DFT results

diamond-cubic Ge (Fd-3m), In on Ge's site next to a vacancy of Ge, at the measured lattice, charge 0, spin 1/2, about C2h symmetry, nucleus: Ge with 4 Ge at 2.45 to 2.46 Å, 6.34 Å from the atom with the most spin, mean of 2 alike | PBEsol on HSE06 geometries (remark: probably depends on the cell's size; sensitive to the k-mesh; the isotropic part lacks core polarization) | isotropic ⁷³Ge hyperfine coupling a: -4.48 MHz | axial ⁷³Ge hyperfine coupling b (A∥ = a + 2b): -0.15 MHz
wurtzite AlN, (Ge_Al + Ge_Al) complex, charge +1, spin 1/2, about Cs symmetry, nucleus: Ge with 4 N at 1.82 to 1.89 Å, part of the defect, 3.22 Å from the atom with the most spin | r2SCAN on HSE06 geometries (remark: this charge is never the stable one; rough, as it's sensitive to the k-mesh; the isotropic part lacks core polarization) | isotropic ⁷³Ge hyperfine coupling a: -5.69 MHz | axial ⁷³Ge hyperfine coupling b (A∥ = a + 2b): -1.35 MHz